DFT results

At the r²SCAN+rVV10 level, Zr2Co2SnTe in P-4m2 shows a D_calc of 8.18 g/cc, an energy above the lowest-energy combination of other phases of -28 meV/atom and a cohesive energy (E_coh) of 5.32 eV per atom.

At the r²SCAN+rVV10 level, alpha-germanium(II) sulfide shows a D_calc of 4.15 g/cc, an energy above the lowest-energy combination of other phases of 28 meV/atom and a cohesive energy (E_coh) of 3.84 eV per atom. Measurements on it find a density of 4.24 g/cm³ (single crystal, 298 K) and a cohesive energy of 715 kJ/mol (heats of formation).

At the rev-vdW-DF2 level, GeHfTe₄ in #6 shows a D_calc of 6.71 g/cc and an energy above the lowest-energy combination of other phases of 17 meV/atom. In experiments on GeHfTe4 (orthorhombic, Cmc21), the density is 7.35 g/cm³ (113 K, X-ray density).

At the r²SCAN+rVV10 level, MgPb₄S₄Se in #156 shows a D_calc of 6.59 g/cc, an energy above the lowest-energy combination of other phases of 59 meV/atom and a cohesive energy (E_coh) of 3.74 eV per atom.

According to r2SCAN meta-GGA, RhRuScTi in #99 has a D_calc of 7.96 g/cc, a cohesive energy (E_coh) of 5.98 eV per atom and a Fermi-level density of states of 0.25 per eV per atom.

According to r²SCAN+U, Fe₂TiO₅ (iron(III) titanate) in #60 has a D_calc of 4.70 g/cc. Experiment gives Fe2TiO5 (pseudobrookite, Cmcm) a density of 4.39 g/cm³.

At the SCAN level, CdHg₃O₆Sr₂ in #193 shows a D_calc of 7.30 g/cc.

According to r²SCAN+rVV10, Br₂Mg₃Te₂ in #164 has a D_calc of 3.75 g/cc, an energy above the lowest-energy combination of other phases of 276 meV/atom, a cohesive energy (E_coh) of 2.96 eV per atom and a Fermi-level density of states of 0.07 per eV per atom.

At the r2SCAN meta-GGA level, Hf6CN in P-31c shows a D_calc of 12.86 g/cc, an energy above the lowest-energy combination of other phases of 61 meV/atom, a cohesive energy (E_coh) of 7.14 eV per atom and a Fermi-level density of states of 0.68 per eV per atom.

At the r2SCAN meta-GGA level, SiC in Pmn21 shows a D_calc of 3.18 g/cc, an energy above the lowest-energy combination of other phases of 39 meV/atom and a cohesive energy (E_coh) of 6.40 eV per atom. When SiC (alpha, wurtzite, P63mc) is measured, the density is 3.21 g/cm³ (300 K). When SiC (β (cubic), F-43m) is measured, the cohesive energy is 6.34 eV per atom.

According to vdW-DF3-opt2, Ga₂SeTe in #160 has a D_calc of 5.19 g/cc and an energy above the lowest-energy combination of other phases of 29 meV/atom.

At the r2SCAN meta-GGA level, BrCl₇O₄Pd₈ in #25 shows a D_calc of 5.13 g/cc, an energy above the lowest-energy combination of other phases of 29 meV/atom and a cohesive energy (E_coh) of 3.32 eV per atom.